| Crystal | Space group | Case | Method | Remark | Result |
|---|---|---|---|---|---|
| diamond cubic Si | - | carbon–tellurium complex (CSi–TeSi), charge +1, spin 1/2, about C3v symmetry, nucleus: Si with 1 C at 1.92 Å and 3 Si at 2.36 to 2.41 Å, 1.92 Å from the atom with the most spin, mean of 3 alike | DFT-HSE06 | sensitive to the k-mesh | atomic spin population (Voronoi partitioning) 0.002 electrons; l = 0 projected spin population in the atom's PAW sphere -0.003 electrons; integrated p spin density inside the atomic PAW sphere -0.012 electrons; integrated d spin density inside the atomic PAW sphere 0.009 electrons |
| 4H-SiC | P6₃mc, No. 186 | substitutional sulfur on the carbon site neighboring substitutional vanadium on the silicon site, 4H polytype, charge +2, spin 1/2, on the quasi-cubic site of C and the quasi-cubic site of Si, about Cs symmetry, nucleus: V with 4 C at 1.88 to 2.33 Å, 1 S at 2.38 Å and 1 Si at 2.61 Å, part of the defect and with the most spin | DD-PBE0 on HSE06 geometries | - | atomic spin population (Voronoi partitioning) 0.934 electrons |
| monoclinic HfO2 | P21/c | Ta on Hf's site next to interstitial H, charge +1, spin 1/2, about C1 symmetry, nucleus: Hf with 7 O at 2.04 to 2.24 Å, 3.41 Å from the atom with the most spin | DFT-HSE06 | this charge is never the stable one | atomic spin population (Voronoi partitioning) 0.004 electrons; integrated d spin density inside the atomic PAW sphere 0.003 electrons |